compound	case	functional	remark	result
otherwise Cl-terminated Si(001)-(2×1)	reaction AsH3(g) → AsH2* + H* (dissociative adsorption) at the two atoms of one dimer (bare Si and bare Si), 2.36 nm² surface cell	transition-state theory on HSE06-D3(BJ)//r²SCAN+rVV10 with a ωB97M-V cluster correction	r2SCAN+rVV10 missed its lab check on barriers	log10 of the rate constant of crossing the barrier in s⁻¹ (from the adsorbed state, 1000 °C) 9.7
α-cristobalite SiO2(101) surface with a single-silanol density of 4.9 nm⁻²	reaction Al-O-H* + Hf(NMe2)4 → Al-O-Hf(NMe2)3* + HNMe2 (next cycle's ligand exchange; following O-H* + AlMe3 → O-AlMe2* + CH4 and then O-AlMe2* + H2O → O-AlMe(OH)* + CH4 and then O-AlMe(OH)* + H2O → O-Al(OH)2* + CH4; the grafted Al is bonded to one O and one OH of the surface), 1.63 nm² surface cell	transition-state theory on ωB97M-V//r²SCAN+rVV10	r2SCAN+rVV10 missed its lab check on barriers; a barrierless path may exist; a higher saddle may lie on the way; a lower path may exist; other bonds change too; the products lie above the transition state	log10 of the rate constant of crossing the barrier in s⁻¹ (from the adsorbed state, 100 °C) 4.5; log10 of the rate constant of crossing the barrier in s⁻¹ (from the adsorbed state, 200 °C) 6.3; log10 of the rate constant of crossing the barrier in s⁻¹ (from the adsorbed state, 300 °C) 7.4; log10 of the rate constant of crossing the barrier in s⁻¹ (from the adsorbed state, 400 °C) 8.2
clean germanium-terminated silicon (001) surface, 2×1	reaction AsH3(g) → AsH2* + H* (dissociative adsorption) at the two atoms of one dimer (bare Ge and bare Ge), 2.36 nm² surface cell	transition-state theory on r²SCAN+rVV10	this method missed its lab check on barriers	log10 of the rate constant of crossing the barrier in s⁻¹ (from the adsorbed state, 800 °C) 9.3; log10 of the rate constant of crossing the barrier in s⁻¹ (from the adsorbed state, 1000 °C) 9.8